Calculated properties

Compound  Space group  Case  Theory  Remark  Highest optical phonon frequency at Γ [1/cm]
TiMoCo$_{4}$  F-43m  -  PET-OMat-S (machine-learned potential)  without LO-TO splitting  378
zinc silicon nitride (ZnSiN$_{2}$)  R3m  -  PBE+D3  without LO-TO splitting  1000
LiPd2Ga  Fm-3m  on the lattice of LiPd2Sn  r2SCAN meta-GGA  without LO-TO splitting  319
cubic perovskite calcium titanium oxide  -  -  MACE-MPA-0 (machine-learned potential)  without LO-TO splitting  562
ordered Ga$_{0.8}$In$_{0.2}$As  R3m  -  PET-OMAD-S (machine-learned potential)  without LO-TO splitting  263
Ni$_{5}$Ge$_{2}$Al$_{3}$  P4/mmm  -  PET-OMat-S (machine-learned potential)  without LO-TO splitting  356
Ba$_{3}$Ti$_{2}$SnO$_{9}$  Cmm2  -  SevenNet-l3i5 (machine-learned potential)  without LO-TO splitting  687
ordered In$_{0.5}$Al$_{0.5}$Sb  P-4m2  -  DFT (PBEsol)  without LO-TO splitting  308
ordered Hf$_{0.25}$Ti$_{0.75}$O$_{2}$  C222  -  DFT (PBEsol)  without LO-TO splitting  833
Fe$_{3}$PbSn  R-3m  -  SevenNet-l3i5 (machine-learned potential)  without LO-TO splitting  238
ZnTlAlO$_{4}$  R3m  -  SevenNet-l3i5+D3(BJ) (machine-learned potential)  without LO-TO splitting  632
ferroelectric lithium metatantalate  R3c  -  MACE-MPA-0 (machine-learned potential)  without LO-TO splitting  894
ordered In$_{0.25}$Ga$_{0.75}$As  P-4m2  lattice fixed to that of InGa$_{3}$P$_{4}$  DFT (PBEsol)  without LO-TO splitting  297
lanthanum silver oxysulfide (LaAgOS)  P3m1  +1.6% (0001) biaxial strain, out-of-plane dimension fixed  DFT (PBE)  without LO-TO splitting  252
Sn2Si4CGe5  Cm  -  GFN1-xTB (tight binding)  without LO-TO splitting  445
AgAu$_{3}$InBi  P-6m2  -  PET-OMat-S (machine-learned potential)  without LO-TO splitting  137
Bi2OSCl2  P-4m2  -  PBE+D3(BJ)  without LO-TO splitting  359
GaAl2NP2  P3m1  -  PET-MAD-S 1.6+D3(BJ) (machine-learned potential)  without LO-TO splitting  608
NbW$_{3}$  Cmmm  -  SevenNet-0 (machine-learned potential)  without LO-TO splitting  195
Sb$_{2}$Te$_{2}$S  R3m  -  PBE+D3(BJ)  without LO-TO splitting  209
Si$_{3}$Ge$_{2}$Sn  P3m1  -0.5% isotropic strain within the (0001) plane  DFT-LDA  without LO-TO splitting  476
RuNiAl2  P4/mmm  +0.8% uniaxial strain along [001]  RPBE  without LO-TO splitting  358
SrPbTi$_{2}$O$_{6}$  P4mm  -  DFT (PBEsol)  without LO-TO splitting  760
MgAl  R-3m  -  r2SCAN meta-GGA  without LO-TO splitting  315